Simulation summary

Task: estimate the DFT (r2SCAN) result for NiRuGeSi (Pmn2<sub>1</sub>, #31) (-3% uniaxial deformation along [100]).
Answer: unit-cell parameter a 3.003 Å, b 5.555 Å, c 6.337 Å, calculated density 8.184 g cm⁻³, average nearest-neighbor distance 2.361 Å and minimum first-shell distance around Ge 2.393 Å

Task: estimate the PET-OMat-S+D3(BJ) (machine-learned potential) result for rhombohedral barium metatitanate (R3m, #160).
Answer: lowest q = 0 optical phonon frequency ν<sub>opt</sub> (minus sign if imaginary) 168.2 cm-1

Q: What does DFT (PBE) give for Ge2N2O (Imm2) (-3% uniaxial strain along [010])?
A: The first-shell Ge bond distance (max.) is 1.863 Å and the avg. transverse strain ε<sub>T</sub> is 0.520 %.

Task: estimate the rev-vdW-DF2 result for Al<sub>3</sub>Ga<sub>3</sub>N<sub>4</sub>Sb<sub>2</sub> (P3m1, #156) (at p = 2 GPa).
Answer: computed bandgap energy 0.0 eV

Task: estimate the DFT (PBE) result for InBTeF<sub>4</sub> (F-43m, #216).
Answer: cell volume per atom 16 Å^3/atom

Task: estimate the DFT (r2SCAN) result for LuLaMgO<sub>4</sub> (I4mm, #107).
Answer: CBM effective mass 0.55 m_0

Q: What does PBE0 give for Ca<sub>2</sub>SnO<sub>4</sub> (dicalcium stannate) (P2<sub>1</sub>/c, #14)?
A: The computed bandgap energy is 4.9 eV.
As measured, Ca2SnO4 (Pbam) has a band gap of 5.05 eV.

Task: estimate the PET-OMAD-S (machine-learned potential) result for RhRe (P4/mmm, #123) (+1% uniaxial deformation along [110]).
Answer: cell volume per atom 14 Å^3/atom

Q: What does MACE-MPA-0 (machine-learned potential) give for MnMo (R-3m, #166) (remark: not the ground state)?
A: The ΔH<sub>f</sub> is 0.3 eV per atom.

Q: What does PET-OMat-S (machine-learned potential) give for GaInAs<sub>2</sub> (P3m1, #156)?
A: The Hill shear modulus is 28.73 GPa, the aggregate Young's modulus Y (VRH) is 72.20 GPa, the C11 is 88.74 GPa, the C12 is 34.94 GPa, the C13 is 21.40 GPa and the C33 is 112.2 GPa.

Task: estimate the PET-OMat-S (machine-learned potential) result for NaAs (P2<sub>1</sub>2<sub>1</sub>2<sub>1</sub>, #19) (at p = 3 GPa).
Answer: cell volume per atom 22 Å^3/atom

Task: estimate the DFT (PBEsol) result for SnGe3Si2N8 (Pm) (-1.5% uniaxial strain along [100], other dimensions held).
Answer: CBM effective mass 0.32 m_0

Q: What does vdW-DF give for Ni<sub>3</sub>Co<sub>3</sub>FeMn (P-4m2, #115)?
A: The net magnetic moment μ is 1.4 μ_B/atom.

Q: What does PET-OMat-S (machine-learned potential) give for GeSiO<sub>4</sub> (Cmmm, #65) (+1% uniaxial deformation along [001]) (remark: without LO-TO splitting)?
A: The highest phonon wavenumber at q = 0 (without LO–TO splitting) is 836 cm-1.

Q: What does RPBE give for Cd<sub>3</sub>PBi (Cmme, #67)?
A: The ΔH<sub>f</sub> is 0.1 eV per atom.

Task: estimate the DFT (PBE) result for Zn<sub>5</sub>Ce (P6/mmm, #191) (remark: doubtful: the pseudopotential, basis or grid may have caused an error).
Answer: net magnetic moment μ 0.2 μ_B/atom

Q: What does DFT (r2SCAN) give for YC<sub>2</sub> (yttrium dicarbide) (P6/mmm, #191)?
A: The calculated density is 5.716 g cm⁻³, the average nearest-neighbor distance is 2.111 Å, the unit-cell parameter a is 3.229 Å, the c is 3.633 Å and the mean bond length between the C site and its 3 nearest neighbours is 1.864 Å.
In the lab, YC2 (I4/mmm) shows a density of 4.58 g/cm³ (X-ray density).

Q: What does DFT (r2SCAN) give for Al<sub>3</sub>Ga<sub>3</sub>Zr<sub>2</sub> (I-4m2, #119) (biaxially strained by +1.6% in the (001) plane)?
A: The DOS within ~0.2 eV of E<sub>F</sub> is 0.261 states/eV per atom.

Task: estimate the PBE+D3(BJ) result for CdP<sub>2</sub> (cadmium diphosphide) (Pna2<sub>1</sub>, #33).
Answer: computed bandgap energy 1.4 eV
When CdP2 (phase not stated) is measured, the band gap is 2.02 eV.

Q: What does vdW-DF2 give for Co3Ag (P-6m2)?
A: The DOS within ~0.2 eV of E<sub>F</sub> is 0.943 states/eV per atom, the Fermi velocity averaged over the Fermi surface is 2.931 10⁵ m/s, the spin polarization near the Fermi level is -67.93 % and the largest single-site spin moment (m<sub>max</sub>) is 1.619 Bohr magnetons.

Task: estimate the PBE+D3(BJ) result for AlB5N3As3 (C2).
Answer: CBM effective mass 0.54 m_0

Q: What does MACE-MPA-0 (machine-learned potential) give for ZrAgZnC2 (I-4m2) (at 1.5 GPa)?
A: The cell volume per atom is 19 Å^3/atom.

Task: estimate the r²SCAN+SOC result for TiHfS<sub>4</sub> (P-4m2, #115).
Answer: CBM effective mass 0.21 m_0

Task: estimate the DFT (PBE) result for MoW<sub>3</sub>O<sub>12</sub> (P4/mmm, #123) (-3% uniaxial deformation along [001]) (remark: doubtful: the gap is so narrow that the bands may be crossed or inverted).
Answer: computed bandgap energy 0.1 eV